Computed values

When lanthanum yttrium plutonium oxide (LaY2PuO8) (space group Cmmm, orthorhombic) is calculated with r2SCAN shifted to the HSE06 gap, the n(0) is 2.16, the clamped-ion dielectric permittivity ε(∞) is 4.68, the RI at 589 nm is 2.34, the long-wavelength birefringence is 0.156, the birefringence at 589 nm is 0.328 and the absorption threshold for vertical transitions at α = 1 μm⁻¹ is 2.17 eV.
We ran r2SCAN shifted to the HSE06 gap on Cu2CdGeTe2S2 (space group Fmm2, orthorhombic) and found that its n(0) is 3.15, its clamped-ion dielectric permittivity ε(∞) is 9.91, its RI at 589 nm is 3.59, its long-wavelength birefringence is 0.209, its birefringence at 589 nm is 0.747 and its absorption threshold for vertical transitions at α = 1 μm⁻¹ is 0.92 eV.
When RbOsF8 (space group P4/nmm) is calculated with r2SCAN shifted to the HSE06 gap, the n(0) is 1.70, the clamped-ion dielectric permittivity ε(∞) is 2.90, the RI at 589 nm is 1.74, the long-wavelength birefringence is 0.040, the birefringence at 589 nm is 0.027 and the V_d is 21.
When AcCmZr2O7 (space group Imma, orthorhombic) is calculated with r2SCAN shifted to the HSE06 gap, the n(0) is 2.03, the clamped-ion dielectric permittivity ε(∞) is 4.14, the RI at 589 nm is 2.07, the long-wavelength birefringence is 0.009, the birefringence at 589 nm is 0.010 and the V_d is 41.
Experiment gives Fe3O4 (Fd-3m) a refractive index of 2.42 (at 589 nm, 298 K). When iron oxide (Fe3O4) (space group Imma, orthorhombic) is calculated with r2SCAN+U shifted to the HSE06 gap, the n(0) is 2.41, the clamped-ion dielectric permittivity ε(∞) is 5.82, the RI at 589 nm is 2.34, the long-wavelength birefringence is 0.131, the birefringence at 589 nm is 0.180 and the absorption threshold for vertical transitions at α = 1 μm⁻¹ is 1.47 eV.
We ran r2SCAN shifted to the HSE06 gap on bismuth aluminum iridium oxide (BiAlIrO6) (space group P-31c, trigonal) and found that its n(0) is 3.61, its clamped-ion dielectric permittivity ε(∞) is 13.1, its RI at 589 nm is 2.07, its long-wavelength birefringence is 0.231, its birefringence at 589 nm is 0.750 and its absorption threshold for vertical transitions at α = 1 μm⁻¹ is 0.84 eV.
When BaAgCuSe2 (space group Cmme) is calculated with r2SCAN+rVV10 shifted to the HSE06 gap, the n(0) is 2.68, the clamped-ion dielectric permittivity ε(∞) is 7.16, the RI at 589 nm is 2.99, the long-wavelength birefringence is 0.225, the birefringence at 589 nm is 0.443 and the absorption threshold for vertical transitions at α = 1 μm⁻¹ is 2.30 eV.
We ran r2SCAN shifted to the HSE06 gap on Ba3Er2O5Cl2 (space group I4/mmm, tetragonal) and found that its n(0) is 1.87, its clamped-ion dielectric permittivity ε(∞) is 3.50, its RI at 589 nm is 1.90, its long-wavelength birefringence is 0.008, its birefringence at 589 nm is 0.009 and its V_d is 43.
When rubidium potassium iron sulfide (RbKFe2S4) (space group C2, monoclinic) is calculated with r2SCAN+rVV10 shifted to the HSE06 gap, the n(0) is 2.25, the clamped-ion dielectric permittivity ε(∞) is 5.08, the RI at 589 nm is 2.48, the long-wavelength birefringence is 0.295, the birefringence at 589 nm is 0.402 and the absorption threshold for vertical transitions at α = 1 μm⁻¹ is 2.63 eV.
We ran r2SCAN shifted to the HSE06 gap on Cd2Ru(CN)6 (space group P-31m, trigonal) and found that its n(0) is 1.94, its clamped-ion dielectric permittivity ε(∞) is 3.74, its RI at 589 nm is 1.99, its long-wavelength birefringence is 0.132, its birefringence at 589 nm is 0.149 and its V_d is 24.
We ran r2SCAN shifted to the HSE06 gap on EuBeH4 (space group Pnma) and found that its n(0) is 2.37, its clamped-ion dielectric permittivity ε(∞) is 5.60, its RI at 589 nm is 3.17, its long-wavelength birefringence is 0.081, its birefringence at 589 nm is 0.221 and its absorption threshold for vertical transitions at α = 1 μm⁻¹ is 1.88 eV.
When thallium thulium neptunium sulfide (Tl3Tm3NpS8) (space group R-3m, rhombohedral) is calculated with r2SCAN+rVV10 shifted to the HSE06 gap, the n(0) is 2.45, the clamped-ion dielectric permittivity ε(∞) is 6.02, the RI at 589 nm is 2.62, the long-wavelength birefringence is 0.005, the birefringence at 589 nm is 0.015 and the absorption threshold for vertical transitions at α = 1 μm⁻¹ is 2.42 eV.